Nb5Si3 (Fmmm), Pd substituting for Si (9-fold site), 1 in 12 by r2SCAN => DOS within ~0.4 eV of E_F 0.381 states/eV per atom
YScHf2P4 (No. 10), neutral interstitial N atom, 32-atom cell by SCAN+rVV10 => DOS within ~0.4 eV of E_F 0.297 states/eV per atom
Ga3AlBAs5 (No. 8), (010) face, 3.9 Å film by HSE06 => E_vac − E_VBM 5.8 eV
NbMo3SSe7 (No. 156), Sb dopant on a S site, 1 in 4 by PET-OMAD-S (machine-learned potential) (remark: doubtful: it includes the strain energy of another functional's geometry) => substitutional energy 1.7 eV